[rev-vdW-DF2] the reaction HI* + O* → OH* + I* on Ni/Si-terminated NiSi(010) (axes b < a < c) (remark: this method missed its lab check; a lower minimum lies just before the saddle): activation energy relative to the separately adsorbed reactants = 0.11 eV
[HSE06] monoclinic ZrO2 [P21/c, No. 14], C(O) center, charge +1, spin 1/2, on the O site with 3 Zr at a mean 2.09 Å, about C1 symmetry, nucleus: O with 4 Zr at 2.12 to 2.30 Å, 2.6 Å from the atom with the most spin (remark: this charge is never the stable one): oxygen-17 hyperfine interaction tensor eigenvalue closest to zero = -5.95 MHz, ¹⁷O A-tensor eigenvalue of intermediate magnitude = -6.05 MHz, ¹⁷O principal hyperfine coupling constant (largest in magnitude) = -15.4 MHz, core contribution to the ¹⁷O Fermi contact term = 2.07 MHz
[rev-vdW-DF2] *CCCC(CF)O → *CCCC(C)O + *F on theta-CuAl2(001) (Al-terminated) (remark: this method missed its lab check; the surface itself rearranges): forward activation barrier from the adsorbed reactant = 0.05 eV
[transition-state theory on ωB97M-V//r²SCAN+rVV10] amorphous SiO2 with 4.1 OH per nm², reaction O-H* + Ru(EtCp)2 → O-Ru(EtCp)* + EtCpH (Ru(EtCp)2 = bis(ethylcyclopentadienyl)ruthenium) at a full inhibitor layer of (dimethylamino)trimethylsilane (bound by SiMe3(NMe2) + H* → SiC3H9* + C2H7N; 2.8 per nm²), 1.45 nm² cell, gas at 10 Pa (remark: not checked against measurements; a higher saddle may lie on the way; an unconfirmed saddle; one patch of a glass that a learned potential made; the slab has a lower form; with estimated vibrations): log10 of net reaction events per site per second at 150 °C, disregarding competing reactions = -45.9, log10 of net reaction events per site per second at 250 °C, disregarding competing reactions = -37.8, log10 of net reaction events per site per second at 350 °C, disregarding competing reactions = -32.2